fluorite CaF2 (ε_biax = -3% in the (001) plane) was studied in DFT-PBEsol, where its min. optical phonon freq. at Γ (imag. as negative) equals 280.6 1/cm and its relative permittivity εr (electronic contribution, averaged over directions) equals 2.344. As measured, unstrained CaF2 (Fm-3m) has an electronic permittivity of 2.05.
Within PET-OMat-S (machine-learned potential), cubic AlCuPt (F-43m) is found to have a min. optical phonon freq. at Γ (imag. as negative) of 177.9 1/cm.